Calculated properties

PBE+D3(BJ) run on W2MoReS8 (Cm), +2% biaxial strain in the (100) plane finished: longest Mo bond length in the first coordination shell = 2.423 Å, ε⊥ (normal to the (100) plane) = -0.841 %
DFT-PBEsol run on ScHfMo2Ga2 (Amm2), -1.5% uniaxial strain along [010] finished: longest Mo bond length in the first coordination shell = 3.097 Å, average transverse strain = 0.463 %
DFT (r2SCAN) run on Hf2TiMoSi4 (Pmmm), at 12 GPa finished: longest Mo bond length in the first coordination shell = 2.837 Å, volume strain εV = -7.288 %
PBE+D3(BJ) run on W2MoVS8 (Pmm2), -1% uniaxial strain along [001] finished: longest Mo bond length in the first coordination shell = 2.388 Å, average transverse strain = 0.173 %
rev-vdW-DF2 run on WMo3Te8 (Imm2), -0.75% uniaxial strain along [100] finished: longest Mo bond length in the first coordination shell = 2.736 Å, average transverse strain = 0.143 %
DFT (r2SCAN) run on Mo3Ru5 (Pmm2), -1.5% biaxial strain in the (001) plane finished: longest Mo bond length in the first coordination shell = 2.784 Å, ε⊥ (normal to the (001) plane) = 1.367 %
DFT-PBE run on W5Mo2 (Fmmm), +3% biaxial strain in the (001) plane finished: longest Mo bond length in the first coordination shell = 2.834 Å, ε⊥ (normal to the (001) plane) = -2.481 %
DFT-PBEsol run on Mo5B6 (Cmmm), -1.5% biaxial strain in the (001) plane finished: longest Mo bond length in the first coordination shell = 2.461 Å, ε⊥ (normal to the (001) plane) = 1.334 %
DFT-PBEsol run on WMo2 (Fmmm), +3% uniaxial strain along [001] finished: longest Mo bond length in the first coordination shell = 2.767 Å, average transverse strain = -0.872 %
DFT (r2SCAN) run on WMoN2 (Imm2) finished: longest Mo bond length in the first coordination shell = 2.211 Å
PBE+D3(BJ) run on Mo2ReS6 (Cm), -4.5% biaxial strain in the (001) plane finished: longest Mo bond length in the first coordination shell = 2.392 Å, ε⊥ (normal to the (001) plane) = 3.025 %
DFT-PBEsol run on TaW2Mo3 (Pm), -0.75% uniaxial strain along [100] finished: longest Mo bond length in the first coordination shell = 3.215 Å, average transverse strain = 0.237 %
DFT-PBE run on MoGeSi (Cmcm) finished: longest Mo bond length in the first coordination shell = 2.752 Å
DFT (r2SCAN) run on WMoO6 (Cmm2), +3% uniaxial strain along [001] finished: longest Mo bond length in the first coordination shell = 1.803 Å, average transverse strain = -0.856 %
DFT-PBEsol run on ZrMoO6 (Pmm2), -2% biaxial strain in the (100) plane finished: longest Mo bond length in the first coordination shell = 1.948 Å, ε⊥ (normal to the (100) plane) = 0.330 %
PBE+D3(BJ) run on WMoSe4 (Pmmn), +1% biaxial strain in the (010) plane finished: longest Mo bond length in the first coordination shell = 2.541 Å, ε⊥ (normal to the (010) plane) = -0.387 %
PBE+D3(BJ) run on NbWMo2Se8 (Pmm2), -0.8% biaxial strain in the (010) plane finished: longest Mo bond length in the first coordination shell = 2.530 Å, ε⊥ (normal to the (010) plane) = 0.319 %
r²SCAN+D3(BJ) run on Mo3ReS8 (Pmm2), -2% biaxial strain in the (010) plane finished: longest Mo bond length in the first coordination shell = 2.429 Å, ε⊥ (normal to the (010) plane) = 1.062 %
rev-vdW-DF2 run on MoO3-II (P21/m), +1% uniaxial strain along [010] finished: longest Mo bond length in the first coordination shell = 1.958 Å, average transverse strain = -0.498 %
r²SCAN+D3(BJ) run on NbMo3Se8 (Pmm2) finished: longest Mo bond length in the first coordination shell = 2.538 Å
DFT-PBEsol run on WMo7Ir5Pt3 (Pm), +2% uniaxial strain along [001] finished: longest Mo bond length in the first coordination shell = 2.856 Å, average transverse strain = -0.499 %
PBE+D3(BJ) run on Mo3WS8 (Imm2), +1.5% biaxial strain in the (010) plane finished: longest Mo bond length in the first coordination shell = 2.418 Å, ε⊥ (normal to the (010) plane) = -0.488 %
PBE+D3(BJ) run on MoSeS (C2/m), +1% biaxial strain in the (100) plane finished: longest Mo bond length in the first coordination shell = 2.538 Å, ε⊥ (normal to the (100) plane) = -0.380 %
DFT-PBEsol run on W2MoSi6 (C222), at 12 GPa finished: longest Mo bond length in the first coordination shell = 2.629 Å, volume strain εV = -4.595 %